{"formula": "Ti2NbSb", "sg": "P4/mmm, tetragonal", "xc": "r2SCAN meta-GGA", "K_0 [GPa]": 137}